Within r2SCAN, HfCo$_{6}$Ge$_{6}$ (P6/mmm, hexagonal) is found to have a unit-cell parameter a of 5.008 Å, a lattice parameter c of 7.680 Å, a ρ$_{calc}$ of 9.636 g/cm^3, a mean nearest-neighbor separation of 2.427 Å, a minimum first-shell coordination distance d$_{min}$ of Co of 2.402 Å and a distance from Co to its farthest first-shell neighbor of 2.598 Å.
Measurements on ZrMn2 (hexagonal, P63/mmc) find a = 5.029, c = 8.223 Å (X-ray diffraction). Within PBEsol, C14 ZrMn$_{2}$ (FM ordering) is found to have a unit-cell parameter a of 4.859 Å, a lattice parameter c of 8.096 Å, a ρ$_{calc}$ of 8.070 g/cm^3 and a mean nearest-neighbor separation of 2.556 Å.
GeSi$_{5}$ (P-3m1, trigonal) (-1% uniaxial strain parallel to [0001]) was studied in r2SCAN, where its unit-cell parameter a equals 3.880 Å, its lattice parameter c equals 18.76 Å, its ρ$_{calc}$ equals 2.893 g/cm^3, its mean nearest-neighbor separation equals 2.352 Å, its minimum first-shell coordination distance d$_{min}$ of Si equals 2.341 Å and its distance from Si to its farthest first-shell neighbor equals 2.381 Å.
Within PBEsol, MnPd$_{5}$Si (P4/mmm, tetragonal) is found to have a unit-cell parameter a of 3.892 Å, a lattice parameter c of 6.749 Å, a ρ$_{calc}$ of 9.993 g/cm^3, a mean nearest-neighbor separation of 2.510 Å, a minimum first-shell coordination distance d$_{min}$ of Si of 2.413 Å and a distance from Si to its farthest first-shell neighbor of 2.413 Å.